Calculations on triclinic C₁₅H₁₇N₃O₃ (space group P-1) with r2SCAN+rVV10 yield a ΔHf of -0.20 eV per atom.
Calculations on tetragonal VW₂Cr₃ (space group P4/mmm) with r2SCAN yield a ΔHf of 0.08 eV per atom.
With r2SCAN, we obtain for tetragonal Ca₅Zn₂Ga (space group I4/mcm) a ΔHf of -0.29 eV per atom.
Calculations on tetragonal RhPdZn₂ (space group P4/mmm) with r2SCAN yield a ΔHf of -0.56 eV per atom.